First-principles data

1. BiAs2InSe2Te4 [Pm], +3% biaxial strain in the (001) plane: r²SCAN+rVV10 lattice constant a 7.560 Å, lattice constant b 4.216 Å, lattice constant c 19.12 Å, density 6.318 g/cm³, mean distance to the nearest neighbour 2.791 Å, shortest distance from Bi to its first shell of neighbours 2.960 Å
2. VHfSeTe3 [Pm, No. 6]: r2SCAN net moment 0.24 μB/atom